Simulation summary

At the r2SCAN+rVV10 level, W(NtBu)2(NMe2)2 adsorbed on Si(100)-(2×1), with one F on each dimer atom (coverage 0.42 per nm², intact) (remark: not checked against measurements; at best metastable, as a reacted form is lower in r2SCAN+rVV10) shows a ΔE_ads (negative means binding) of -1.00 eV. According to rev-vdW-DF2, N2 on the (110) surface of molybdenum precovered with 2.9 (CH3)3CN species per nm² (1.75 nm² cell) (remark: this method missed its lab check on clean surfaces) has a binding energy to the surface (negative if bound) of -1.49 eV. According to r2SCAN+rVV10, the MeCpPtMe3 + clean Ru(0001) adsorption system (coverage 0.99 per nm², intact) (remark: this method missed its lab check; partly dissociated, with a bond stretched by over 18%; at best metastable, as a reacted form is lower in r2SCAN+rVV10) has a ΔE_ads (negative means binding) of -2.68 eV. According to rev-vdW-DF2//r2SCAN+rVV10, CoCp(CO)2 adsorbed on GaN(0001), with OH on three in four of the top Ga atoms and H2O on the rest (coverage 0.95 per nm², intact) (remark: not checked against measurements; the slab has an unscreened polarization field; the surface is metastable, as it has a lower form) has a ΔE_ads (negative means binding) of -0.53 eV. At the r2SCAN+rVV10//rev-vdW-DF2 level, Al(N(CH3)2)3 adsorbed on Al-terminated θ-CuAl2(001) precovered with 2.2 dmap per nm² (1.83 nm² cell, dmap: 1-dimethylamino-2-propoxide) (remark: the same calculation in rev-vdW-DF2 missed its lab check on clean surfaces; the layer rearranges into a higher form than its reference, and a lower one may exist) shows a binding energy to the surface (negative if bound) of -1.52 eV and a weakening of adsorption relative to the clean surface (positive if weaker) of 1.40 eV. At the optB88-vdW//rev-vdW-DF2 level, Co(iPr-amd)2 adsorbed on Co/Si-terminated CoSi(100) precovered with 2.6 CH3 per nm² (1.56 nm² cell, iPr-amd: N,N'-diisopropylacetamidinate) (remark: the same calculation in rev-vdW-DF2 missed its lab check on clean surfaces; a bond is so stretched that an adsorbate may be little more than its pieces) shows a binding energy to the surface (negative if bound) of -3.55 eV. At the rev-vdW-DF2//r2SCAN+rVV10 level, SiH3(NMe2) adsorbed on Ge(111), with one H on each top Ge atom (coverage 0.80 per nm², intact) (remark: not checked against measurements) shows a ΔE_ads (negative means binding) of -0.30 eV. At the optB88-vdW//rev-vdW-DF2 level, HI_ad on the iridium (111) facet already bearing Cp ligands at a surface density of 1.9 nm⁻² (1.61 nm² cell) (remark: the same calculation in rev-vdW-DF2 missed its lab check on clean surfaces; the layer rearranges into a lower form than its reference) shows a binding energy to the surface (negative if bound) of -0.54 eV. At the rev-vdW-DF2 level, I-precovered (5.9 atoms/nm²), Si-terminated C54-TiSi2(111) with adsorbed SiH2I2 (1.36 nm² cell) (remark: this method missed its lab check on clean surfaces; the layer has a lower arrangement that the search missed) shows a binding energy to the surface (negative if bound) of -0.52 eV. According to rev-vdW-DF2, SiF3I adsorbed on Si-terminated HfSi(210) (axes b < c < a) (remark: this method missed its lab check) has a binding energy to the surface (negative if bound) of -0.70 eV and a formation energy w.r.t. HF(g) + SiH4(g) + HI(g) + H2(g) of -5.13 eV. At the rev-vdW-DF2//r2SCAN+rVV10 level, CF2 adsorbed on α-cristobalite SiO2(101) with 4.9 OCH3 per nm² (coverage 0.61 per nm², intact) (remark: not checked against measurements; distant slab atoms move, so it may depend on the cell's size; at best metastable, as a reacted form is lower in r2SCAN+rVV10) shows a ΔE_ads (negative means binding) of -0.16 eV. At the RPBE//rev-vdW-DF2 level, CoCp(CO)2 adsorbed on Si-terminated CoSi2(111) precovered with 3.4 (Cp) per nm² (1.49 nm² cell) (remark: the same calculation in rev-vdW-DF2 missed its lab check on clean surfaces; the search may have missed a lower arrangement of the layer) shows a binding energy to the surface (negative if bound) of 0.43 eV. According to ωB97M-V//r2SCAN+rVV10, NH2 adsorbed on bare rutile GeO2(110) (coverage 0.93 per nm², intact) (remark: not checked against measurements; depends on the slab's thickness) has a ΔE_ads (negative means binding) of -1.64 eV. At the r2SCAN+rVV10//rev-vdW-DF2 level, Ni(CH2CHCH2)2 adsorbed on the mixed aluminum/nickel-terminated (110) face of NiAl already carrying 12.8 aluminum adatoms per square nanometer (0.94 nm² cell) (remark: the same calculation in rev-vdW-DF2 missed its lab check on clean surfaces; the surface itself rearranges) shows a binding energy to the surface (negative if bound) of -2.05 eV. According to RPBE//rev-vdW-DF2, Ni(iPr-dad)2 adsorbed on Ni(111) (iPr-dad: 1,4-diisopropyl-1,4-diazabutadiene) (remark: the same calculation in rev-vdW-DF2 missed its lab check) has a binding energy to the surface (negative if bound) of 1.14 eV. At the r2SCAN+rVV10//rev-vdW-DF2 level, O3 on (111)-oriented rhodium with a preadsorbed MeCp density of 1.9 × 10¹⁴ cm⁻² (1.57 nm² cell) (remark: the same calculation in rev-vdW-DF2 missed its lab check on clean surfaces; an adsorbed state may be short-lived; it may split as it lands; the slab's lower magnetic state isn't used) shows a binding energy to the surface (negative if bound) of -3.38 eV. According to optB88-vdW//rev-vdW-DF2, SiCl4* on Si-terminated TaSi2(10-12) precovered by CH3O* at 6.5 nm⁻² (1.53 nm² cell) (remark: the same calculation in rev-vdW-DF2 missed its lab check on clean surfaces) has a binding energy to the surface (negative if bound) of -0.44 eV and a weakening of adsorption relative to the clean surface (positive if weaker) of 0.08 eV. According to r2SCAN+rVV10, CF3 adsorbed on bare monoclinic HfO2(-111) (coverage 0.76 per nm², intact) (remark: not checked against measurements) has a ΔE_ads (negative means binding) of -1.30 eV. According to optB88-vdW//rev-vdW-DF2, AlI3 adsorbed on Al/Rh-terminated RhAl(110) precovered with 3.0 CH2CHCH2 per nm² (1.01 nm² cell) (remark: the same calculation in rev-vdW-DF2 missed its lab check on clean surfaces) has a binding energy to the surface (negative if bound) of -2.34 eV. At the r2SCAN+rVV10 level, CoCp(CO)2 adsorbed on fluorinated rutile SnO2(110), with 4.7 terminal F and 4.7 bridging F per nm² (coverage 0.78 per nm², intact) (remark: not checked against measurements; the gap nearly closes, so it's sensitive to the cell and method; depends on the slab's thickness) shows a ΔE_ads (negative means binding) of -1.55 eV. According to RPBE-D3//r2SCAN+rVV10, atomic N adsorbed on β-Si3N4(0001) with 6.0 Cl and 6.0 NH per nm² (coverage 0.67 per nm²) (remark: not checked against measurements; at best metastable, as a reacted form is lower in r2SCAN+rVV10; a bond of the surface opens) has a ΔE_ads (negative means binding) of -1.21 eV and an adsorption energy relative to ½ N2 of 3.85 eV. According to HSE06-D3//r2SCAN+rVV10, H-capped diamond(111) (one H on every first-layer C) with adsorbed CO (coverage 1.14 per nm², intact) (remark: not checked against measurements) has a ΔE_ads (negative means binding) of -0.11 eV. At the optB88-vdW//rev-vdW-DF2 level, SiH3CH3 adsorbed on Si-terminated tetragonal MoSi2(112) precovered with 6.5 CH3 per nm² (1.24 nm² cell) (remark: the same calculation in rev-vdW-DF2 missed its lab check on clean surfaces; the surface itself rearranges; the layer rearranges into a lower form than its reference; may include a further rebuilding of the surface) shows a binding energy to the surface (negative if bound) of -0.33 eV and a weakening of adsorption relative to the clean surface (positive if weaker) of 0.05 eV. At the r2SCAN+rVV10 level, NF3 on the (0001) surface of θ-TaN with a full NH layer in the positions of the next N (coverage 1.12 per nm², intact) (remark: not checked against measurements; an idealized termination; at best metastable, as a reacted form is lower in r2SCAN+rVV10) shows a ΔE_ads (negative means binding) of -0.20 eV. At the rev-vdW-DF2//r2SCAN+rVV10 level, EtSH adsorbed on AlN(0001), with OH on three in four of the top Al atoms and H2O on the rest (coverage 1.00 per nm², intact) (remark: not checked against measurements; the slab has an unscreened polarization field; the surface is metastable, as it has a lower form) shows a ΔE_ads (negative means binding) of -0.43 eV. According to rev-vdW-DF2//r2SCAN+rVV10, iPrOH adsorbed on bare hexagonal La2O3(0001) (coverage 0.83 per nm², intact) has a ΔE_ads (negative means binding) of -0.79 eV. At the ωB97M-V//r2SCAN+rVV10 level, SiMe4 adsorbed on fluorinated anatase TiO2(101), with 5.2 terminal F and 5.2 bridging F per nm² (coverage 0.86 per nm², intact) (remark: not checked against measurements) shows a ΔE_ads (negative means binding) of -0.36 eV.